Simulation summary

formula & symmetry & theory & result \\
\hline
SrCa3 & No. 123 & r²SCAN & ⟨V_Bader⟩(Sr) 34.7 Å³; ⟨V_Bader⟩(Ca) 50.2 Å³ \\
Ba2Ge5Si3O18 & No. 174 & r²SCAN & ⟨V_Bader⟩(Ba) 26.1 Å³; ⟨V_Bader⟩(Ge) 7.0 Å³; ⟨V_Bader⟩(Si) 2.8 Å³; ⟨V_Bader⟩(O) 15.4 Å³ \\